When SiSn (space group Cm) is calculated with GGA-PBEsol, the density of electronic states g(E) within roughly 0.2 eV on either side of the Fermi level is 0.074 states/eV per atom.

We ran GGA-PBE on MgCd2S2Se (space group P3m1) (on the lattice of MgZn2S2Se) and found that its mean nearest-neighbour distance is 2.399 Å and its average distance from the Cd site to its 4 nearest neighbors is 2.451 Å.